Calculated properties

We ran r2SCAN meta-GGA on AlAs (F-43m) (in tension along [110], other stresses relaxed) and found that its bond distance r_Al–As (bond with the largest elongation, ε_tensile = 0%) is 2.457 Å, its bond distance r_Al–As (bond with the largest elongation, ε_tensile = 1%) is 2.466 Å, its bond distance r_Al–As (bond with the largest elongation, ε_tensile = 2.5%) is 2.478 Å, its bond distance r_Al–As (bond with the largest elongation, ε_tensile = 5%) is 2.500 Å, its bond distance r_Al–As (bond with the largest elongation, ε_tensile = 7.5%) is 2.523 Å and its bond distance r_Al–As (bond with the largest elongation, ε_tensile = 10%) is 2.549 Å.